Simulation summary

[PET-OMAD-S (machine-learned potential)] Ag3Tl2BiO6 [C2/m], +1.6% biaxial strain in the (100) plane: lowest optical-branch frequency at the BZ center (negative for an imaginary mode) = 13.41 cm^-1
[DFT (LDA)] KLaGe2O6 [Imm2, no. 44]: lowest optical-branch frequency at the BZ center (negative for an imaginary mode) = 55.86 cm^-1
[DFT-PBEsol] GaAlN2 [P-4m2]: lowest optical-branch frequency at the BZ center (negative for an imaginary mode) = 161.0 cm^-1, average κL at room temperature = 104.0 W/mK, 300 K lattice thermal conductivity (LTC) transverse to the c axis = 121.0 W/mK, lattice thermal conductivity κL along c at room temperature = 70.02 W/mK, lattice thermal conductivity (κxx + κyy + κzz)/3 at room temperature with one isotope per element = 111.7 W/mK
[PET-MAD-S 1.6+D3(BJ) (machine-learned potential)] rhombohedral MoS2: lowest optical-branch frequency at the BZ center (negative for an imaginary mode) = 261.8 cm^-1
[hybrid DFT (HSE06)] Ca2ScRuO6 [Fm-3m] (remark: not the ground state): lowest optical-branch frequency at the BZ center (negative for an imaginary mode) = -219.3 cm^-1
[PET-MAD-S 1.6 (machine-learned potential)] MoRu2Zn [Fm-3m, no. 225], P = 10 GPa: lowest optical-branch frequency at the BZ center (negative for an imaginary mode) = 179.5 cm^-1
[DFT (r2SCAN)] Ni3PdZn8 [Pm-3m, no. 221]: lowest optical-branch frequency at the BZ center (negative for an imaginary mode) = 62.84 cm^-1
[PET-MAD-S 1.6 (machine-learned potential)] LaTeF [P4/nmm, no. 129]: lowest optical-branch frequency at the BZ center (negative for an imaginary mode) = 62.40 cm^-1, average κL at room temperature = 1.893 W/mK, 300 K lattice thermal conductivity (LTC) transverse to the c axis = 2.193 W/mK, lattice thermal conductivity κL along c at room temperature = 1.292 W/mK, lattice thermal conductivity (κxx + κyy + κzz)/3 at room temperature with one isotope per element = 1.905 W/mK
[DFT-PBEsol] CuPtF6 [R-3, no. 148]: lowest optical-branch frequency at the BZ center (negative for an imaginary mode) = 121.0 cm^-1
[DFT (r2SCAN)] TiGeN2O [Cc, no. 9]: lowest optical-branch frequency at the BZ center (negative for an imaginary mode) = 135.2 cm^-1
[hybrid DFT (HSE06)] MoZn2 [R-3m, no. 166]: lowest optical-branch frequency at the BZ center (negative for an imaginary mode) = 91.43 cm^-1
[DFT (r2SCAN)] Ba2Ag2S2Se [C2/m]: lowest optical-branch frequency at the BZ center (negative for an imaginary mode) = 53.09 cm^-1